Simulation summary

Zr-O bond-breaking step in wet etching of ZrO2 (modeled by the Zr(OH)F2-OZr(OH)3 cluster) by liquid water, 3 further explicit waters, in pure water, hydrolysis
functional: ωB97M-V/SMD//B3LYP-D4
remark: this method missed its lab check; the metal has fewer neighbors than in many solids, so may react far more easily than its film; the metal may hold too few waters; ωB97M-V's barriers on metals are below measured ones; forms with a further bridge, which can be much lower, were left out
contribution of the gas-phase electronic energy to Δ‡G at T = 25 °C: 51.2 kJ mol⁻¹
implicit-solvent correction to the activation free energy at 25 °C: 0.3 kJ mol⁻¹
zero-point vibrational energy (ZPVE) contribution to the Gibbs energy of activation at 25 °C: -0.8 kJ mol⁻¹
thermal enthalpy part of the Gibbs energy barrier at 25 °C: -2.9 kJ mol⁻¹
entropy correction (-TΔS) to the Gibbs activation energy at 25 °C: 5.2 kJ mol⁻¹

vanadium disilicide (P6222), V_Si–O complex, O next to 1 Si and 2 V
functional: r²SCAN
smallest ħω of the three localized O modes in a rigid host lattice: 39 meV
ħω_2 of O in the frozen host (ω_1 ≤ ω_2 ≤ ω_3): 62 meV
highest vibrational mode energy ħω of O (host atoms fixed): 72 meV

gallium arsenide, hydrogen-oxygen pair (H_i–O_As), charge +2, Cs symmetry, local vibrational mode: the 3rd highest of 5, a bend or wag of H across its bond to O
functional: HSE06 at r2SCAN's lattice
vibrational wavenumber in the harmonic approximation using a cell with 64 sites and a single k point: 552 1/cm

a-GaZnO (Ga:Zn = 1:5), O atom (bonded to 2 Ga and 2 Zn; 3.90 Å from the defect) at interstitial H (charge +1; as a hydroxyl; nearest metals Zn at 2.5 Å, Ga at 2.5 Å, Zn at 2.5 Å, Zn at 2.6 Å and Zn at 2.7 Å)
functional: LAK on r2SCAN geometries
remark: such values missed their lab check; a learned potential made the glass; the sign means little, as η is near 1
oxygen-17 quadrupolar coupling C_Q: 2.74 MHz

dissociation of adsorbed SiH3Cl into SiH3* and Cl* on Si-terminated WSi2(112) (tetragonal phase) bearing 4.0 N(CH3)2 per nm², 1.24 nm² cell
functional: optB88-vdW//rev-vdW-DF2
remark: the same calculation in rev-vdW-DF2 missed its lab check on clean surfaces' barriers; the barrier may be too high, as the path starts above the reactants' lowest state
activation energy (E_a) relative to the adsorbed reactant state: 1.54 eV
reverse activation barrier from the separately adsorbed products: 2.34 eV
apparent activation energy relative to the gas-phase reactant: 1.13 eV
ΔE_a,app (covered − clean), with gas-phase reference states: 1.18 eV

low quartz (silica), vacancy-phosphorus pair (V_Si–P_Si), net spin 1 μB at charge 0 and 0 μB at charge -1, in a metastable form at charge 0
functional: HSE06
remark: such energies were too low in their lab check
vertical optical emission energy, conduction band to defect, charge 0 before capture: 3.89 eV
vertical photoionisation energy for electron release from charge state -1: 6.82 eV
vertical photoluminescence energy for hole capture at charge -1: 1.00 eV
E_abs for hole photoemission to the valence band from q = 0 (vertical): 3.93 eV

reaction Ti(CH3)Cp2* → Ti(CH3)(Cp)* + (Cp)* on N/Ti-terminated TiN(100)
functional: RPBE//rev-vdW-DF2
activation energy (E_a) relative to the adsorbed reactant state: 0.02 eV

bare GaP(110), recoil ejection of Ga from the surface, kick along the outward normal to the Ga atom, which has 3 Ga-P bonds to the surface and lies 0.60 Å below the highest atom, 1.25 nm² cell at 0 K, one trajectory after a recoil of 7.103 eV
functional: r2SCAN molecular dynamics
magnetisation integrated within the Ga's atomic spheres at t = 109.97 fs: 0.00 μ_B
magnetisation integrated within the Ga's atomic spheres at t = 134.38 fs: 0.00 μ_B
magnetisation integrated within the Ga's atomic spheres at t = 159.42 fs: 0.00 μ_B

bare amorphous HfO2 surface, etch step NF3(g) → 2 F (each on 1 Hf) + NF (on 1 O), with the surface's Hf-O parted (NF3 breaking its N-F bond), 1.19 nm² cell
functional: r2SCAN+rVV10
remark: one patch of a glass that a learned potential made
transition-state Bader charge of the reacting O atom: -1.29 e
transition-state Bader charge of the reacting Hf atom: 2.69 e
transition-state Bader charge of the reacting N atom: 0.89 e
transition-state Bader charge of the reacting F atom: -0.47 e

rutile (titanium dioxide), gold dopant on a titanium site (Au_Ti), net spin 1 μB at charge 0 and 0 μB at charge -1, in a metastable form at charge 0 and -1
functional: HSE06
remark: one charge is never the lowest (negative U); depends on the cell's size; a lower state was found; such barriers missed their lab check, and real ones can be far lower
classical electron capture barrier at charge 0 from the configuration coordinate diagram: 0.28 eV
Marcus barrier for conduction-band electron capture by the 0 charge state: 0.22 eV

a-InZnO (In:Zn = 2:1), In atom (neighbours O at 2.16, 2.23, 2.23, 2.27 and 2.31 Å; H at 1.86 Å; nearest metal Zn at 3.19 Å; 1.86 Å from the defect) at an O vacancy holding two H (charge +2; as one H on metal and a hydroxyl; the missing O was bonded to 2 In and 2 Zn; nearest metals Zn at 2.2 Å, In at 2.2 Å, Zn at 2.3 Å, In at 2.6 Å and In at 2.9 Å)
functional: r²SCAN
remark: not checked against measurements; a learned potential made the glass; includes a lasting rearrangement of the glass; without the cell's charged background, about 0.2 eV higher per unit of positive charge; with the core hole its sign may differ
In 1s BE shift (initial state only) vs. mean In BE of the defect-free film: 0.09 eV
initial-state chemical shift of the In 1s XPS binding energy from the same atom's defect-free value: -0.02 eV

pristine Ir(111), ordered monolayer of C6H6O (R-OH → RO* + ½ H2, R = phenyl), 3.93 molecules per nm², 2 per cell
functional: rev-vdW-DF2
remark: not checked against measurements; a thicker slab probably binds a little more strongly; a ring has leant over, and binds through its carbons
per-molecule reaction energy ΔE_r (from the uncoated surface and gaseous reactant, ΔE_r < 0 favorable): -0.95 eV
monolayer formation energy per unit area from the uncoated surface and the gas (negative if favourable): -3.7 eV/nm²

hydroxylated α-Al2O3(0001), with 5.1 terminal OH and 5.1 bridging OH per nm², reaction O-H* + SiH3(NiPr2) → O-SiH3* + HNiPr2 (first ligand exchange), 1.37 nm² cell
functional: r2SCAN+rVV10
remark: this method missed its lab check on barriers
activation barrier from the adsorbed state: 0.77 eV
E_TS relative to separated reactants: 0.02 eV
reverse barrier height with respect to the products in their adsorbed state: 1.48 eV
overall energy barrier including desorption (largest rise from any state to a later one): 0.77 eV

bilayer of GaSe-type Ga2SSe (S-Ga-Ga-Se from the bottom) on GaSe in AbbA BccB stacking, sites lettered from the bottom, anions in capitals, strained to a common lattice
functional: LDA
remark: not checked against measurements
interlayer spacing d (between the facing atomic planes): 3.030 Å
electrostatic potential step Δφ across the slab (vacuum above minus below): 173.0 mV
frequency of the shearing vibration between rigid layers: 15.4 1/cm
interlayer breathing mode of rigid layers: 25.9 1/cm

a-InZnO (In:Zn = 1:2), O atom (neighbours Zn at 1.95 Å (which has 4 O), In at 2.02 Å (5 O), In at 2.04 Å (4 O); 2.39 Å from the defect) at an O vacancy (charge +2; the missing O was bonded to 3 In and 1 Zn; nearest metals In at 2.3 Å, Zn at 2.5 Å, In at 2.7 Å, In at 3.2 Å and In at 3.3 Å), 1 eV broadening, energy scale calibrated to ZnO's measured peak
functional: r2SCAN with half a core hole
remark: such values missed their lab check; a learned potential made the glass
X-ray absorption onset E_onset at the O K edge (0.25 Mb criterion): 531.15 eV
intensity-weighted mean energy of the O K-edge absorption (528–548 eV): 538.47 eV
O K-edge XAS peak position (1st of 2 peaks): 533.5 eV
absorption peak position E_peak at the O K edge (peak 2 of 2): 536.3 eV

Al2O3-covered GaN(0001), Ga atom (bonded to 1 O at 1.89 Å and 3 N at 1.94 to 1.96 Å; 2.6 Å from the defect's centre; 0.9 Å into the GaN from the interface at the Ga face (0001) of GaN) at interstitial H (charge -1; 2.7 Å into the GaN from the interface at the Ga face (0001) of GaN) in a stack
functional: r2SCAN ΔSCF on HSE06 geometries
remark: atoms' shifts narrowly missed their lab check; one small model of the interface; the glass has partly ordered
Ga 2p core-level shift relative to the mean binding energy inside defect-free GaN: -0.15 eV

iridium oxide (P42/mnm), yttrium dopant on an iridium site (Y_Ir), rich limits set by the pure elements or spontaneous vacancies, ignoring other compounds
functional: RPBE on r2SCAN geometries
remark: not checked against measurements
dissolution energy of Y from bulk Y (Ir-rich): -5.88 eV
dissolution energy of Y from bulk Y (O-rich): -7.71 eV

4H-silicon carbide, magnesium-gallium pair (Mg_Si–Ga_Si), 4H polytype, charge 0, spin 3/2, on the hexagonal site of Si and the quasi-cubic site of Si, about Cs symmetry, nucleus: Mg with 4 C at 2.08 to 2.17 Å, part of the defect, 2.08 Å from the atom with the most spin
functional: PBEsol on HSE06 geometries
remark: the isotropic part lacks core polarization
²⁵Mg isotropic hyperfine coupling constant: 2.25 MHz
axial component b of the ²⁵Mg hyperfine tensor (A_∥ = A_iso + 2b): 0.40 MHz

bare Ag(111), ordered monolayer of the thiol C6HF5S (R-SH → RS* + ½ H2, R = pentafluorophenyl), 3.47 molecules per nm², 2 per cell
functional: r2SCAN+rVV10 on rev-vdW-DF2 geometries
remark: this kind of calculation missed its lab check; without the metal adatoms that real thiolates bind; such changes were mostly too negative
Φ_coated − Φ_uncoated: 0.97 eV

a-InZnO (In:Zn = 1:5), O atom (bonded to 4 Zn; 2.82 Å from the defect) at an O vacancy holding one H (charge -1; as H on metal; the missing O was bonded to 1 In and 3 Zn; nearest metals Zn at 1.6 Å, Zn at 1.9 Å, In at 2.1 Å, Zn at 2.5 Å and Zn at 3.1 Å)
functional: r²SCAN
remark: such values missed their lab check; a learned potential made the glass; it may ionize in a larger cell; metals trap two of the electrons, and in HSE06 such forms are almost never as stable as charge +1
oxygen-17 quadrupolar coupling C_Q: 1.82 MHz
quadrupole asymmetry parameter η: 0.50

pristine W(110), C atom (bonded to H, 2 C and Hf, and to W of the surface) of intact adsorbed HfCp(NMe2)3, coverage 0.88 per nm²
functional: r2SCAN on r2SCAN+rVV10 geometries
remark: partly dissociated, with a bond stretched by over 18%
Bader effective charge of carbon in the ground state: -0.34 e
final-state Bader charge of C, including the core-hole charge: -1.22 e
extra electrons in the adsorbate's Bader volumes with the core hole relative to the ground state (overestimate of charge transfer): 0.90

aluminum nitride (F-43m), in tension along [110], other stresses relaxed
functional: r²SCAN
ρv² of the slowest elastic wave at 17.5% elongation: 7.1 GPa

reaction Ni(CH2CHCH2)(Cp)* → Ni(CH2CHCH2)* + (Cp)* on Al/Ni-terminated NiAl(110) precovered with 5.3 CH3 per nm², 0.94 nm² cell
functional: r2SCAN+rVV10//rev-vdW-DF2
remark: the same calculation in rev-vdW-DF2 missed its lab check on clean surfaces' barriers; the saddle has no imaginary mode on a rigid slab; a lower path may have been missed; DFT didn't follow the whole path
activation energy (E_a) relative to the adsorbed reactant state: 1.21 eV
apparent activation energy relative to the gas-phase reactant: 0.49 eV

boron diffusion along the Σ=13 (431)[-111] symmetric tilt boundary of body-centred cubic Mo
functional: r²SCAN
remark: this method missed its lab check
interstitial B migration energy along [-111]: 0.85 eV
interstitial B migration energy along [2-57]: 2.70 eV

H⁺-coupled one-electron reduction of aqueous [VO2F2(OH)]²⁻ to [VOF2(OH)2]²⁻
functional: PBE0-D3(BJ)/SMD//B3LYP-D4 with no outer waters
remark: the same calculation in ωB97M-V/SMD missed its lab check; the method's mean absolute error on like measurements is 0.38 V
standard-state reduction potential referenced to SHE: 0.75 V

gaseous SeMe(NCO), name: (isocyanato)(methyl)selenium
functional: binary-encounter-Bethe (BEB) theory on G0W0 levels//ωB97X-D3(BJ)
remark: not checked against measurements
⟨σ_ion v⟩ for Maxwellian electrons at kT_e = 2 eV: 3.9e-16 m³/s
⟨σ_ion v⟩ for Maxwellian electrons at kT_e = 3 eV: 2.7e-15 m³/s
⟨σ_ion v⟩ for Maxwellian electrons at kT_e = 5 eV: 1.6e-14 m³/s
⟨σ_ion v⟩ for Maxwellian electrons at kT_e = 10 eV: 8.2e-14 m³/s

surface reaction CH3CH(CH3)CH3* → CH3CH(CH2)CH3* + H* over θ-CuAl2(101) (Al/Cu termination)
functional: rev-vdW-DF2
remark: not checked against measurements
energy of reaction with all species adsorbed separately: 0.22 eV

gallium nitride, zinc-manganese pair (Zn_Ga–Mn_Ga), charge 0, spin 3/2, about Cs symmetry, nucleus: Ga with 4 N at 1.94 to 1.95 Å, 3.22 Å from the atom with the most spin, mean of 2 alike
functional: r2SCAN on HSE06 geometries
remark: the isotropic part lacks core polarization; in a test radical the isotropic part was over 25% off the all-electron value
isotropic hf interaction constant a of ⁶⁹Ga: 22.2 MHz
axial hyperfine coupling constant b of ⁶⁹Ga (with A∥ = a + 2b): 1.71 MHz

the gas-phase ion-pair formation e⁻ + ZrCl3(hfac) → ZrCl3⁺ + hfac⁻ + e⁻, hfac: hexafluoroacetylacetonato
functional: B2GP-PLYP-D3(BJ)//ωB97X-D3(BJ)
remark: not checked against measurements
thermochemical onset at 0 K: 9.02 eV

oxygen vacancy (V_O) in low-density amorphous InGaZnO4 (ρ = 4.75 g/cm³), 168-atom sample no. 8
functional: r²SCAN
remark: a learned potential made the glass; not checked against measurements; the RPA puts such levels lower in energy; corrected for the glass's own relaxation
depth of the thermodynamic transition level ε(+2/0) below the CBM, using the most stable site for each charge: -0.03 eV

gaseous SnOCl, name: chlorooxotin
functional: binary-encounter-Bethe (BEB) theory on G0W0 levels//ωB97X-D3(BJ)
remark: not checked against measurements
total electron-impact ionization cross section at 12 eV: 0.266 Å²
total electron-impact ionization cross section at 15 eV: 1.59 Å²
total electron-impact ionization cross section at 20 eV: 3.78 Å²
total electron-impact ionization cross section at 30 eV: 6.53 Å²
total electron-impact ionization cross section at 50 eV: 8.60 Å²
total electron-impact ionization cross section at 70 eV: 8.92 Å²

zircon (ZrSiO4), palladium dopant on a silicon site (Pd_Si)
functional: DD-RSH-CAM
distance between Pd and its nearest neighbor O in the -4 charge state: 1.97 Å
magnitude of the Pd displacement from its lattice site for defect charge -4: 0.83 Å